{"compound": "gaseous SiCl4", "system": "name: silicon tetrachloride", "method": "B2GP-PLYP-D3(BJ)//ωB97X-D3(BJ)", "remark": "not checked against measurements", "anion VDE [eV]": 2.80}
{"compound": "AlMe2Cl adsorbed on Co(0001), with a full layer of H in fcc hollows", "system": "coverage 1.19 per nm², intact", "method": "r2SCAN+rVV10", "remark": "not checked against measurements", "adsorption energy relative to ½ [AlMe2Cl]2 [eV]": 0.13}